1. the gas-phase protolysis PtF6 + CH3C(O)OH → Pt(CH3C(O)O)F5 + HF: ωB97X-D3(BJ) Pt-F distance (reacting bond in the first reactant) 1.82 Å, Pt-F Mayer bond order (reacting bond in the first reactant) 0.93, Hirshfeld charge on the Pt in the first reactant 1.05 e, H-O distance (reacting bond in the second reactant) 0.97 Å, H-O Mayer bond order (reacting bond in the second reactant) 0.95
2. the reactant complex of the gas-phase protolysis Pt(NH2)F5 + NH3 → Pt(NH2)2F4 + HF, triplet: ωB97X-D3(BJ) Pt-F distance (bond that the reaction breaks) 1.96 Å, Pt-F Mayer bond order (bond that the reaction breaks) 0.59, H-N distance (bond that the reaction breaks) 1.03 Å, H-N Mayer bond order (bond that the reaction breaks) 0.92, Pt-N distance (bond that the reaction forms) 3.09 Å, Pt-N Mayer bond order (bond that the reaction forms) 0.03